DFT results

Crystal	Space group	System	Functional	Remark	Result
(100)-oriented YRhBi₂ surface	P4/nmm	11.3 Å thick film	PET-MAD-S 1.6 (machine-learned potential)	-	surface energy 0.66 J m-2
(100)-oriented NaPSe₃ surface	P-1	11.8 Å thick film	DFT-HSE06	-	VBM depth below vacuum 6.24 eV
Zr₆TeSSe₁₀	P1	-	DFT-HSE06	doubtful	electron band mass 0.50 m_e
ScZr4N5	I4/m	(110) surface, 15.2 Å film	DFT (LDA)	doubtful: it includes the strain energy of another functional's geometry	surface energy 2.61 J m-2
Cs5CuSb2	R-3m	-	DFT (LDA)	-	directionally averaged hole effective mass (harmonic mean) 0.810 m_e
V3Mo8	C2/m	-	DFT-PBEsol	without LO-TO splitting	highest phonon wavenumber at q = 0 (without LO–TO splitting) 298 cm-1
Mo₄Fe₃	Cmmm	-	PBEsol+DMFT	-	maximum PM-phase persistent d-shell moment 0.667 μB; largest instantaneous d-shell magnetic moment 1.921 μB
Zr2Fe3Ni	R-3m	-	DFT-PBEsol	not the ground state	lattice parameter a 4.793 angstrom; length of lattice vector c 12.22 angstrom
TiSiC₂	P6₃mc	Sb replacing Si, substitution level 1/8	PET-MAD-S 1.6 (machine-learned potential)	-	substitution energy 2.43 eV
Al₁₁SiAs₄Sb₈	Cm	-	WC	-	theoretical E_LUMO − E_HOMO 0.000 eV
(11-20)-oriented VTi₃C₃N surface	R3m	4.5 Å thick film	DFT (LDA)	-	density of states within about 0.2 eV of the Fermi energy 0.482 states/eV per atom
Ba₅Al₆	P-6m2	-	DFT-r2SCAN	-	lattice parameter a 6.054 angstrom; length of lattice vector c 11.32 angstrom